First-principles data

r2SCAN, harmonic predicts that CuThAsSe [P2_1/c] (element: Cu) has an RMS displacement of Cu along one axis at 298 K (r2SCAN) of 0.106 angstrom.